First-principles data

VMn₂As in Fm3̄m, (110) slab, 8.0 Å slab by DFT-PBEsol (remark: doubtful) -> vacuum work function 4.48 eV
Ir₂Rh in Immm, (001) slab, 16.2 Å slab by v2-sregTM -> vacuum work function 4.86 eV
Pd2NiSb6 in P-31m, (10-10) surface, 11.4 Å film by DFT-r2SCAN -> vacuum work function 4.68 eV
PdNi₅ in P6̄2m, (101̄0) slab, 7.5 Å slab by DFT-r2SCAN -> vacuum work function 4.19 eV
Hf₂TiN₃ in P2₁/m, (100) slab, 16.2 Å slab by DFT-r2SCAN -> vacuum work function 3.94 eV
Hf₃Si₂, thin (101)-oriented layer, approximately 8 Å thick, with Zr on the outermost Hf sites by DFT-PBEsol -> vacuum work function 3.73 eV
Hf₄TiN₅ in I4/m, (110) slab, 19.9 Å slab by r2SCAN+D3(BJ) -> vacuum work function 2.76 eV
Ca₂Ag₃In₂ in C2/m, (001) slab, 6.5 Å slab by DFT-PBEsol -> vacuum work function 3.75 eV
Hf₄GePN₂ in P6̄m2, (112̄0) slab, 8.2 Å slab by DFT-HSE06 -> vacuum work function 3.53 eV
Ca₃Mg₃In₂Ga, thin (101̄0)-oriented layer, slab thickness of about 14 Å, surface indexed in the ordered cell by DFT-r2SCAN -> vacuum work function 3.22 eV
Hf₆AlN in R3̄, (112̄0) slab, 12.4 Å slab by mBEEF -> vacuum work function 3.66 eV
BaIrRhCu in R3m, (11-20) surface, 8.7 Å film by BEEF-vdW -> vacuum work function 3.87 eV
Rh₃In in I4/mmm, (100) slab, 7.9 Å slab by r2SCAN+SOC -> vacuum work function 4.79 eV
Sc₅AsTe₅ in C2/m, (100) slab, 18.1 Å slab by SOGGA -> vacuum work function 3.92 eV
Pt₅Al in P4/mmm, (101) slab, 10.8 Å slab by r2SCAN+rVV10+SOC -> vacuum work function 5.32 eV
IrCoCuAl in F-43m, (110) surface, 4.1 Å film by HSE03 -> vacuum work function 4.71 eV